{"compound": "C14H20O2", "space_group": "P21/c, monoclinic", "method": "r2SCAN+rVV10", "cell volume per atom [A^3/atom]": 8.7}
{"compound": "TlMgScTe3", "space_group": "P21/m", "method": "r2SCAN+rVV10", "ΔEf [eV atom⁻¹]": -1.01}
{"compound": "RuIrCuSi", "space_group": "F-43m, cubic", "method": "DFT-r2SCAN", "cell volume per atom [A^3/atom]": 12.6}
{"compound": "HfZrCoNi", "space_group": "Amm2, orthorhombic", "method": "DFT-r2SCAN", "Co–Ni nearest-neighbor distance [Å]": 2.64, "Hf–Ni nearest-neighbor distance [Å]": 2.66, "Zr–Co nearest-neighbor distance [Å]": 2.66}
{"compound": "MnAl5", "space_group": "I4/mcm, tetragonal", "method": "DFT-r2SCAN", "Drude plasma energy ħΩ_p [eV]": 2.96, "rms electron group velocity at EF [×10⁵ m/s]": 3.34, "ρλ [×10⁻¹⁶ Ω m²]": 20.6, "smallest principal plasma frequency [eV]": 2.77, "maximum plasma frequency [eV]": 3.05, "resistivity × MFP along the best axis [×10⁻¹⁶ Ω m²]": 19.4}
{"compound": "C7H7N5O2S", "space_group": "P-1, triclinic", "method": "r2SCAN+rVV10", "E_above_hull [meV atom⁻¹]": 310, "cohesion energy [eV atom⁻¹]": 4.77, "calculated density [g/cm³]": 1.66}
{"compound": "Cs5BiF2", "space_group": "Cmcm", "method": "r2SCAN+rVV10", "E_above_hull [meV atom⁻¹]": 54, "cohesion energy [eV atom⁻¹]": 2.70, "calculated density [g/cm³]": 4.62, "formation energy with SOC [eV atom⁻¹]": -1.674}
{"compound": "Ba2LaAuO6", "space_group": "Fm-3m, cubic", "method": "r2SCAN + spin-orbit coupling", "SOC-induced valence-band spin splitting [meV]": 0.00, "linear-in-k valence-band spin-splitting parameter [eV Å]": 0.00, "spin splitting ΔCB [meV]": 0.00, "CB spin-splitting coefficient α [eV Å]": 0.00}
{"compound": "Pt5Cu6", "space_group": "P1, triclinic", "method": "DFT-r2SCAN", "mean Bader charge on platinum atoms [e]": -0.39, "mean Bader charge on copper atoms [e]": 0.33}
{"compound": "YIr2Al2", "space_group": "P4/nmm", "method": "DFT-r2SCAN", "resistivity × MFP, worst axis [×10⁻¹⁶ Ω m²]": 22.2}
{"compound": "CuIn2SeS3", "space_group": "P1", "method": "DFT-r2SCAN", "bulk modulus B [GPa]": 37}
{"compound": "CuScSe2", "space_group": "C2/m, monoclinic", "method": "DFT-r2SCAN", "conduction-band effective mass [m_e]": 1.00}